{"compound": "indium monobromide", "space_group": "Cmcm", "method": "PET-MAD (a learned potential that was trained on r2SCAN), at its own relaxed structure and not DFT's", "ΔHf [eV/atom]": -0.77, "measured": "formation enthalpy -173.6 kJ/mol, or -0.8996 eV/atom (298 K)"}